With r²SCAN+D3(BJ), we obtain for orthorhombic BiSbS2F2 (Pmn2_1, orthorhombic) (remark: doubtful: the cell and its end members may not have kept one structure) a ΔH_mix relative to BiSF (Pnma) and SbSF (Pnma) of 5.032 meV per atom.